H-passivated Si(110) (one H per top-layer Si), recoil ejection of SiH from the surface, kick 25° from the outward normal at a random open azimuth to the group SiH as a whole, which has 3 Si-Si bonds to the surface and whose Si lies 1.22 Å below the highest atom, 1.25 nm² cell at 0 K, one trajectory after a recoil of 11.61 eV
functional: r2SCAN molecular dynamics
change in SiH height from 0 to 7.28 fs: 0.57 Å
change in SiH height from 0 to 13.63 fs: 1.02 Å
change in SiH height from 0 to 21.46 fs: 1.52 Å
change in SiH height from 0 to 30.11 fs: 2.00 Å
change in SiH height from 0 to 40.53 fs: 2.50 Å
change in SiH height from 0 to 53.05 fs: 3.03 Å